Computed values

- fct CoPt: PBEsol+DMFT largest lasting moment of a d shell in the paramagnet 1.414 μB, largest instantaneous moment of a d shell 1.851 μB
- TiVRhGa [F-43m], Ag substituting for Rh, 1 in 8: PBEsol+DMFT largest lasting moment of a d shell in the paramagnet 2.535 μB, largest instantaneous moment of a d shell 2.901 μB
- monoclinic ordered Zr0.5Ti0.5FeH [C2/m, No. 12]: PBEsol+DMFT largest lasting moment of a d shell in the paramagnet 0.446 μB, largest instantaneous moment of a d shell 1.749 μB, mass enhancement of the quasiparticles 1.578
- V2S [P4/nmm]: PBEsol+DMFT largest lasting moment of a d shell in the paramagnet 0.202 μB, largest instantaneous moment of a d shell 1.860 μB, mass enhancement of the quasiparticles 1.282
- tetragonal HfNbAg [P4/nmm, No. 129], (100) face, 5.1 Å thick: PBEsol+DMFT largest lasting moment of a d shell in the paramagnet 0.164 μB, largest instantaneous moment of a d shell 1.801 μB, mass enhancement of the quasiparticles 1.049
- FeNi2 [Cmcm], (001) surface, 3.5 Å film: PBEsol+DMFT largest lasting moment of a d shell in the paramagnet 2.773 μB, largest instantaneous moment of a d shell 2.897 μB
- D019 MoCo3: PBEsol+DMFT largest lasting moment of a d shell in the paramagnet 0.231 μB, largest instantaneous moment of a d shell 1.766 μB, mass enhancement of the quasiparticles 1.528
- orthorhombic BaMnN3 [Cmcm, No. 63]: PBEsol+DMFT largest lasting moment of a d shell in the paramagnet 0.312 μB, largest instantaneous moment of a d shell 1.930 μB, mass enhancement of the quasiparticles 1.309
- chalcopyrite copper aluminium disulphide [I-42d, No. 122], Pd_Al center, 1 of 8 replaced: PBEsol+DMFT largest lasting moment of a d shell in the paramagnet 0.085 μB, largest instantaneous moment of a d shell 0.660 μB
- CoCu2Al4 [Cm], (010) surface, 4.1 Å film: PBEsol+DMFT largest lasting moment of a d shell in the paramagnet 0.853 μB, largest instantaneous moment of a d shell 1.523 μB, mass enhancement of the quasiparticles 2.015
- rhombohedral PbSnRu2O6 [R3, No. 146]: PBEsol+DMFT largest lasting moment of a d shell in the paramagnet 0.764 μB, largest instantaneous moment of a d shell 1.413 μB
- cubic Ba2LaFeO6 [Fm-3m, No. 225], K_Ba center, 1 of 8 replaced: PBEsol+DMFT (remark: not the ground state) largest lasting moment of a d shell in the paramagnet 2.895 μB, largest instantaneous moment of a d shell 3.158 μB